A Cd substitutional on Mo (Cd_Mo) in 2H-molybdenum ditelluride (P6_3/mmc) was studied in r2SCAN+rVV10 (remark: this charge state isn't settled), where its Bader charge of the Cd atom in charge state +1 equals 0.47 e, its Bader charge of the Cd atom in charge state 0 equals 0.52 e, its Bader charge of the Cd atom in charge state -1 equals 0.54 e, its Bader charge of the Cd atom in charge state -2 equals 0.58 e and its Bader charge of the Cd atom in charge state -3 equals 0.58 e.